First-principles data

crystal; symmetry; case; functional; ε_⊥ (normal to the (001) plane) [%]
Cu4O3; I4_1/amd; (001)-plane biaxial strain: +3.6%; DFT-LDA; -3.875
MnFeNi6; P4/mmm; (001)-plane biaxial strain: +2.4%; DFT (PBE); -2.720
HgInGaTe4; I-4; +0.75% biaxial strain in the (001) plane; DFT (PBE); -0.805
CaPbTe2; P4/mmm; (001)-plane biaxial strain: +0.8%; DFT (PBE); -0.184
KLaRu2O6; I-42m; (001)-plane biaxial strain: -1.5%; r2SCAN meta-GGA; 1.242
Pb4C3Ge; P-4m2; (001)-plane biaxial strain: +3%; DFT (PBEsol); -3.369
YPbPS; P4/mmm; (001)-plane biaxial strain: +1.2%; DFT (PBE); -0.311
LaNiSi; I41md; -3% biaxial strain in the (001) plane; r2SCAN meta-GGA; 2.932
Cu2MnGaTe4; I-4; (001)-plane biaxial strain: +1.6%; DFT (PBEsol); -2.309
ordered Ni3Ge0.5Si0.5; P4/mmm; (001)-plane biaxial strain: -2%; DFT (PBE); 2.064
CeScSi-type GdTiGe; -; (001)-plane biaxial strain: -1%; DFT (PBEsol); 0.649
BaCdSb2; I4/mmm; (001)-plane biaxial strain: -1.5%; DFT (PBEsol); 1.463
CuAu-I ordered In0.5Ga0.5As; P-4m2; (001)-plane biaxial strain: -1.5%; DFT (PBE); 1.409
Nb2CN; P4/mmm; (001)-plane biaxial strain: +1%; r2SCAN meta-GGA; -0.487
tetragonal strontium hafnate; I4/mcm; (001)-plane biaxial strain: +4.5%; DFT (PBE); -1.912
Sr2RuNbO6; I4/m; (001)-plane biaxial strain: -0.5%; DFT (PBE); 0.354